Computed values

| crystal | symmetry | case | functional | EA [eV] |
|---|---|---|---|---|
| Br2Cu3O4Sr2(001) | I4/mmm | terminated by a half layer of Br over Sr, from the bulk band edges | hybrid DFT (HSE06) | 4.05 |